First-principles data

| formula | symmetry | case | functional | remark | specific surface energy [J/m2] |
|---|---|---|---|---|---|
| NiCoMg | #38 | (100) facet | r2SCAN+rVV10 | - | 2.04 |
| Li2B12H12 | #202 | (210) facet | r2SCAN | perhaps lowered by a distortion | 0.08 |
| AlNi2Th | #194 | (11-24) facet, spin polarization neglected | r2SCAN | - | 1.65 |
| ScHo3O6 | #148 | (11-23) facet | r2SCAN | - | 1.47 |
| WSi | P4/nmm | (101) surface | r2SCAN | - | 2.71 |
| Sn2TiO4 | #135 | (100) facet | r2SCAN+rVV10 | - | 0.48 |
| Sn2Co2Th | #129 | (100) facet | r2SCAN | - | 1.17 |
| MnAl5 | R-3c | (01-12) surface | r2SCAN | - | 1.16 |
| TaZrN | #129 | (110) facet | PBEsol | - | 2.15 |
| BiTeSe4 | P2/m | (11-1) surface | r2SCAN+rVV10 | - | 0.28 |
| Pd2LaSb2 | #129 | (100) facet | r2SCAN | - | 0.79 |
| Zr5CuSn3 | P63/mcm | (10-10) surface | r2SCAN | - | 1.44 |
| Ir2La6O | #14 | (100) facet | r2SCAN | - | 0.80 |
| ordered YSe0.5S0.5 | #160 | (01-15) facet | r2SCAN | - | 0.86 |
| Ru2O5 | #15 | (310) facet | r2SCAN | - | 1.17 |
| Al2SiTe | #122 | (100) facet | r2SCAN | - | 0.80 |